compound, symmetry, system, theory, remark, result
amorphous Ga-Zn oxide (Ga:Zn = 1:5), -, metal atom (of those within 4 Å) whose 1s level changes most at interstitial H (charge +1), HSE06 on r2SCAN geometries, such values missed their lab check; a learned potential made the glass; some sites include a lasting rearrangement of the glass, size of the quadrupole coupling C_Q of ⁶⁷Zn (mean over 6 sites where that is Zn) 22.3 MHz; size of the quadrupole coupling C_Q of ⁶⁷Zn (lowest of 6 sites where that is Zn) 14.5 MHz; size of the quadrupole coupling C_Q of ⁶⁷Zn (highest of 6 sites where that is Zn) 32.6 MHz; scatter (1σ) of the size of the quadrupole coupling C_Q of ⁶⁷Zn (over 6 sites where that is Zn) 6.0 MHz
WOCl_ads → WO_ads + Cl_ads on silicon-terminated tetragonal WSi₂(112), -, -, rev-vdW-DF2, this method missed its lab check, activation barrier from the adsorbed reactant 0.54 eV
amorphous In-Ga-Zn oxide (In:Ga:Zn = 2:2:1), -, "H atom (of a hydroxyl; nearest O at 0.986 and 1.67 Å; its O has In at 2.23 Å (which has 6 O), In at 2.25 Å (6 O)) at interstitial H (charge -1; as a hydroxyl; nearest metals Ga at 2.3 Å, In at 2.6 Å, In at 2.7 Å, Ga at 2.7 Å and In at 2.9 Å)", LAK on r2SCAN geometries, "such values missed their lab check, which had only other elements; a learned potential made the glass; the structure isn't a minimum in HSE06; metals trap two of the electrons, and in HSE06 such forms are almost never as stable as charge +1", quadrupole coupling C_Q of ²H 0.217 MHz; field-gradient asymmetry η 0.05
"m-HfO₂ (1̄11) slab in vacuum (P21/c, 6 cation layers)", -, "bare, doped with 1 N for O and 1 F for O per 44 Å² cell, dopants in the outermost cation layer", r2SCAN+rVV10, not checked against measurements, mean number of cations bound to N 4; mean bond length of N 2.110 Å; mean Bader charge of N -1.69 e; mean number of cations bound to F 2; mean bond length of F 2.160 Å; mean Bader charge of F -0.77 e
the reactant complex of the gas-phase reaction Mo(CO)5 + Si(OH)(CH3)(OSiH3)2 → MoH(OSi(CH3)(OSiH3)2)(CO)5, -, singlet; second reactant: a molecular model of a silanol beside a methyl; surface modeled: a low-k organosilicate, ωB97X-D3(BJ), -, H-O distance (bond that the reaction breaks) 0.96 Å; H-O Mayer bond order (bond that the reaction breaks) 0.91; Mo-H distance (bond that the reaction forms) 2.85 Å; Mo-H Mayer bond order (bond that the reaction forms) 0.02; Mo-O distance (bond that the reaction forms) 2.34 Å; Mo-O Mayer bond order (bond that the reaction forms) 0.19
interstitial F in a non-crystalline In-Ga-Zn mixed oxide (In:Ga:Zn = 1:4:1 by moles of metal), -, "at a site where it rests at charge -1 as a fluoride ion, with F bonded to Ga at 1.98 Å, In at 2.20 Å, Ga at 2.32 Å, Fermi level at the conduction band minimum, against ½F2", r2SCAN, a learned potential made the glass; not checked against measurements; one site in one model; includes a lasting rearrangement of the glass, formation energy (charge -1) -3.67 eV
AlH(CH₂CHCH₂)* dissociation into AlH* and CH₂CHCH₂* on the Al/Co-terminated CoAl(110) surface, -, -, harmonic transition-state theory on RPBE//rev-vdW-DF2, "the barrier may be too low, as DFT didn't follow the whole path", "log10 of the forward rate constant in s⁻¹ (200 °C) 3.2; log10 of the forward rate constant in s⁻¹ (300 °C) 5.1; log10 of the forward rate constant in s⁻¹ (400 °C) 6.4; log10 of the backward rate constant in s⁻¹ (300 °C, per site at unit coverages) 3.1"
a-Al₂O₃ (7.2 OH/nm²), -, "reaction O-H* + Mo(MeCp)(CO)2(NO) → O-Mo(CO)2(NO)* + MeCpH (Mo(MeCp)(CO)2(NO) = dicarbonyl(methylcyclopentadienyl)(nitrosyl)molybdenum) at a full inhibitor layer of acetylacetone (enol) (bound by Hacac + OH* → C5H7O2* + H2O; 3.6 per nm²), less one molecule per cell,, 1.11 nm² cell", r2SCAN+rVV10, one patch of a glass that a learned potential made; the slab has a lower form, Bader charge of the reacting O atom at the transition state -1.35 e; Bader charge of the reacting H atom at the transition state 0.39 e; Bader charge of the reacting Mo atom at the transition state 1.76 e; Bader charge of the reacting C atom at the transition state -0.20 e
the gas-phase ion-pair formation e⁻ + MoClBr3 → MoBr3⁺ + Cl⁻ + e⁻, -, -, PBE0-D3(BJ)//ωB97X-D3(BJ), not checked against measurements, thermochemical threshold energy at 0 K 8.59 eV
gaseous CrO2F, -, name: fluorodioxochromium, binary-encounter-Bethe (BEB) theory on Hartree-Fock orbitals with an ωB97M-V threshold, not checked against measurements; its ionization threshold is unsure; Hartree-Fock's electronic state may differ from DFT's, total electron-impact ionization cross section at 12 eV 0.0101 Å²; total electron-impact ionization cross section at 15 eV 0.103 Å²; total electron-impact ionization cross section at 20 eV 0.801 Å²; total electron-impact ionization cross section at 30 eV 2.61 Å²; total electron-impact ionization cross section at 50 eV 4.58 Å²; total electron-impact ionization cross section at 70 eV 5.44 Å²
low-density amorphous InGaZnO₄ (5.24 g/cm³), -, "Ga atom (neighbours O at 1.84, 1.84 and 1.88 Å; nearest metal Zn at 3.04 Å; 1.84 Å from the defect) with the most spin in its sphere at an O vacancy holding one H (charge 0; as H on metal; the missing O was bonded to 1 Ga and 2 Zn; nearest metals Ga at 1.8 Å, Zn at 1.9 Å, Zn at 2.1 Å, Zn at 2.8 Å and Zn at 3.8 Å)", HSE06 on r2SCAN geometries, not checked against measurements; a learned potential made the glass; it may ionize in a larger cell; this method's Ga and In couplings were 30 to 70% too small in two measured radicals; the isotropic part lacks core polarization; this form is never the stable one in HSE06, isotropic ⁶⁹Ga hyperfine coupling 1404 MHz; principal ⁶⁹Ga hyperfine value (smallest in size) 1353 MHz; principal ⁶⁹Ga hyperfine value (middle in size) 1356 MHz; principal ⁶⁹Ga hyperfine value (largest in size) 1503 MHz
"one K atom on free-standing monolayer 1H-MoS2 with a 21.8° tilt boundary of pentagons and heptagons, with Mo-Mo bonds", -, -, HSE06+rVV10 on r2SCAN+rVV10 geometries, the same calculation in r2SCAN+rVV10 missed its lab check, "binding energy (at its deepest site, against the free atom, positive if bound) 3.51 eV; energy relative to the free atom (at the transition state for passing through) 3.95 eV; energy relative to an adatom on the pristine sheet (at its deepest site) -1.59 eV; energy relative to an adatom on the pristine sheet (at the transition state for passing through) 5.86 eV"
H adatom on acetylacetonate-covered Rh(111) (1.3 ligands nm⁻²), -, "1.57 nm² cell, acac: acetylacetonate", rev-vdW-DF2, this method missed its lab check on clean surfaces, formation energy (against H2(g)) -0.51 eV
otherwise H-saturated Si(001)(2×1), -, "reaction GeCl2(g) → GeCl2* (addition to dangling bonds; the Ge atom bridges the two sites) at the two atoms of one dimer (bare Ge and bare Ge), 2.36 nm² cell", HSE06-D3(BJ)//r2SCAN+rVV10 with a ωB97M-V cluster correction, not checked against measurements; one of the step's bonds has already formed, adsorption energy before reaction (negative if bound) -1.19 eV
Mo(NH)(PF₃)₄* on the Mo/N-terminated β-Mo₂N(001) surface, -, -, rev-vdW-DF2, "some starts fell apart, so it may be short-lived", shortest bond from adsorbate Mo to surface Mo 2.90 Å; shortest bond from adsorbate F to surface Mo 2.25 Å; shortest bond from adsorbate N to surface Mo 2.11 Å; longest Mo-P bond length within the adsorbate 2.33 Å; longest F-P bond length within the adsorbate 1.73 Å; Mo-N bond length within the adsorbate 2.29 Å
hydrogen-terminated diamond (111) surface with one H on each surface C, -, "gain peak (mostly the antisymmetric deformation of CH3 bonded to Si) in the infrared difference spectrum (after less before, reacting groups only, field normal to the surface, 20 cm-1 line width) of the step C-H* + SiMe3(NMe2) → C-SiMe3* + HNMe2, 0.9 nm² cell", r2SCAN+rVV10, not checked against measurements; the product may have lower forms, "infrared intensity gained (per cell, as that of one line of the same height) 4.9 km/mol"
otherwise H-covered 4H-SiC(000-1) with bilayer steps, -, "reaction CH3* → CH2* + H* (decomposition of an adsorbed fragment; the group's H moves to a surface Si atom that is two bonds from its site) at two neighbouring atoms of a step's edge (Si-CH3 and bare Si), 2.62 nm² cell", transition-state theory on HSE06-D3(BJ)//r2SCAN+rVV10, r2SCAN+rVV10 missed its lab check on barriers, log10 of the rate constant of crossing the barrier in s⁻¹ (1100 °C) 8.2; log10 of the rate constant of crossing the barrier in s⁻¹ (1350 °C) 9.0; log10 of the rate constant of crossing the barrier in s⁻¹ (1600 °C) 9.5
CoCl2(10-14), -, "reaction Co* + NH3(g) → Co(NH3)* at a top Co atom (originally bonded to 5 Cl), 1.49 nm² cell", r2SCAN+rVV10, not checked against measurements, reaction energy of the ligand's uptake -1.15 eV
amorphous oxide with a metal composition of In:Ga:Zn = 10:1:1, -, "O atom (neighbours In at 2.09 Å (which has 5 O), In at 2.15 Å (5 O), In at 2.31 Å (5 O), In at 2.51 Å (5 O); 2.47 Å from the defect) at an O vacancy (charge +2; the missing O was bonded to 4 In; nearest metals In at 2.2 Å, In at 2.5 Å, In at 2.6 Å, In at 2.6 Å and In at 3.7 Å), 1 eV broadening, energy scale calibrated to ZnO's measured peak", r2SCAN with half a core hole, such values missed their lab check; a learned potential made the glass, onset of the O K-edge absorption (where the cross-section reaches 0.25 Mb) 531.02 eV; centroid of the O K-edge absorption (over 528 to 548 eV) 538.03 eV; peak energy of the O K-edge absorption (1st of 3 peaks) 533.2 eV; peak energy of the O K-edge absorption (2nd of 3 peaks) 537.4 eV; peak energy of the O K-edge absorption (3rd of 3 peaks) 545.3 eV
"splitting of adsorbed SiH₂N(C(CH₃)(NCH₃))(CH₃) into surface-bound SiH₂ and N,N'-dimethylacetamidinate fragments on the (111) face of iridium", -, "Me-amd: N,N'-dimethylacetamidinate", r2SCAN+rVV10//rev-vdW-DF2, not checked against measurements, reaction energy (each species adsorbed separately) -0.21 eV
"Rh(CH₂CHCH₂)(ads) → Rh(CH₂CCH₂)(ads) + H(ads) on Si-terminated RhSi(011) (MnP type, axes b < a < c)", -, -, rev-vdW-DF2, "this method missed its lab check; the barrier may be too low, as DFT didn't follow the whole path", activation barrier from the adsorbed reactant 1.50 eV
AlPd, P2₁3, "(210) surface, outer planes as cut: AlPd/Pd/Al/Al at depths of 0.0/0.2/0.3/0.4 Å", rev-vdW-DF2, not checked against measurements, work function 4.86 eV
"vacancy-compensated P42/nmc ZrO₂ with 6.25 cation% Y and 1.56% of the O sites empty (dopants filling adjacent cation layers in sequence, layer normal along c of the polar phase)", -, "stress-free, Zr30Y2O63 cell", r2SCAN+rVV10, -, volume per cation site 33.70 Å³
gaseous AlMe2(NMe3)⁻, -, anion of: dimethyl(trimethylamine)aluminium, ωB97M-V//ωB97X-D3(BJ), -, ground-state spin multiplicity 1